G0W0 from r²SCAN run on magnesium tin oxide (Mg₂Sn₃O₈) (P4₃32, cubic) finished: Nv*K* (holes, G_0W_0) = 1.4, G₀W₀ quasiparticle hole mass in the direction of smallest mass = 10.27 mₑ, G₀W₀ quasiparticle hole mass in the direction of largest mass = 10.27 mₑ, assured p-type complexity factor calculated with G0W0 = 1.4, assured valence-band density of states effective mass in the G0W0 approximation = 10.19 mₑ
r2SCAN run on thulium gold antimonide (Tm₃Au₃Sb₄) (I4̄3d, cubic), (3 1 0)-oriented surface finished: surface energy per unit area = 0.95 J/m2
r²SCAN+rVV10 run on Li12Mg6Al (R-3) finished: net spin moment = 0.00 μ_B/atom
HSE06+D3 run on MgAl2S4 (R-3m) finished: formation energy from the elements = -1.34 eV per atom